First-principles data

La2Zr2GeO9 (C2/m, #12), phosphorus on the oxygen site (site 3 of 7), 1 of 18 replaced / r²SCAN / calculated energy gap between occupied and unoccupied states: 0.738 eV
Zr4PtAg (P4/mmm, #123) / PET-MAD-S 1.6 (machine-learned potential) / arithmetic mean of the Voigt and Reuss shear moduli: 38.96 GPa / E_VRH: 103.8 GPa / elastic tensor component C11: 145.8 GPa / elastic tensor component C12: 92.21 GPa / elastic tensor component C13: 85.99 GPa / elastic tensor component C33: 117.3 GPa
Zn2SnAs3(010) surface (Cc, #9), film thickness 18.3 Å / HSE / density of states within about 0.2 eV of the Fermi energy: 0.374 states/eV per atom
La2Os4GaCu3C2 (I4mm, #107) / GGA-PBEsol / V/N: 15.3 Å³/atom